The band of the antisymmetric C-H stretch of CH3 bonded to C (4 modes per cell) at the reacting site after the step O-H* + Ru(EtCp)(dmpd) → O-Ru(dmpd)* + EtCpH (dmpd = 2,4-dimethylpentadienyl) on α-cristobalite SiO2(101) surface with 4.9 single silanol groups per nm² (1.6 nm² cell) was studied in DFT (PBEsol) (remark: the product may have lower forms), where its mean length of the stretching bonds equals 1.103 Å.

Within rev-vdW-DF2, the band of the antisymmetric Si-C stretch of C bonded to four Si (mixed with the rock of SiH3 bonded to Si; rock of SiH2 bonded to C and Si; the lower in wavenumber of 2 such; one mode per cell) at the reacting site after the step Si2H6(g) → Si2H5* + H* (at the two atoms of one dimer (bare Si and bare C)) on adsorbate-free Si(001)-(2x1) (2.4 nm² cell) (remark: the product may have lower forms) is found to have a mean length of the stretching bonds of 1.956 Å.